r2SCAN+rVV10 predicts that trigonal La2O3(0001)/β-Mo2N(101) (remark: this method missed its lab check) has a high-frequency relative permittivity ε_∞ of the film normal to the interface of 4.42.